[LDA] HfZrSeS2O3, sheet (remark: doubtful: the cell and its end members may not have kept one structure): alloy formation energy referenced to the corresponding HfZrSeS5 and HfZrSeO5 sheets = 167.7 meV atom⁻¹